Computed values

hybrid DFT (HSE06) gives a (110) film of Y₅PdTe₄ (around 13 Å in thickness, indices relative to the ordered structure's axes, outermost Te exchanged for Se) a density of states N(E) averaged over approximately E_F ± 0.2 eV of 0.618 states/eV per atom. hybrid DFT (HSE06) gives the (101) surface of RuPt5 (P4/mmm) (8.0 Å film) a density of states N(E) averaged over approximately E_F ± 0.2 eV of 0.957 states/eV per atom. mBEEF predicts that the (1 0 0) HfNb₅C₄ surface (C2/m) (6.6-Å-thick slab) (remark: doubtful) has a density of states N(E) averaged over approximately E_F ± 0.2 eV of 0.884 states/eV per atom. HSEsol predicts that SrCuSn2 (Cmcm) has a density of states N(E) averaged over approximately E_F ± 0.2 eV of 0.266 states/eV per atom. r2SCAN+D4+SOC gives AuBi₂Sb (R3̄m) a density of states N(E) averaged over approximately E_F ± 0.2 eV of 0.465 states/eV per atom and a Fermi-surface average of v_F of 10.08 10⁵ m/s. hybrid DFT (HSE06) predicts that the (1 0 0) RhPt₅ surface (Cmmm) (3.9-Å-thick slab) (remark: doubtful) has a density of states N(E) averaged over approximately E_F ± 0.2 eV of 0.767 states/eV per atom. DFT (r2SCAN) gives the (110) surface of HfZr3Au2 (P4mm) (4.6 Å film) a density of states N(E) averaged over approximately E_F ± 0.2 eV of 1.303 states/eV per atom. DFT (r2SCAN) gives the (101̄0) Sc₂HfB₆ surface (P6/mmm) (4.7-Å-thick slab) a density of states N(E) averaged over approximately E_F ± 0.2 eV of 0.371 states/eV per atom. rev-vdW-DF2 predicts that a (11-20) film of LaTaSi₃ (around 9 Å in thickness, indices relative to the ordered structure's axes, outermost Si exchanged for Sn) has a density of states N(E) averaged over approximately E_F ± 0.2 eV of 0.566 states/eV per atom. DFT (PBEsol) predicts that the (1 0 0) Ca₂MgNi₂ surface (Immm) (10.3-Å-thick slab) (remark: doubtful) has a density of states N(E) averaged over approximately E_F ± 0.2 eV of 0.515 states/eV per atom. r2SCAN+SOC predicts that the (10-10) surface of Mg6In2Ga (P-62m) (13.9 Å film) (remark: doubtful: the k-mesh, or the interpolation on it, may be too coarse) has a density of states N(E) averaged over approximately E_F ± 0.2 eV of 0.268 states/eV per atom. DFT (PBEsol) gives the (112̄0) FePt₂Au surface (R3̄m) (8.3-Å-thick slab) a density of states N(E) averaged over approximately E_F ± 0.2 eV of 0.747 states/eV per atom, a spin polarization near the Fermi level of -39.47 % and a highest spin magnetic moment among all atomic sites of 3.133 μ_B.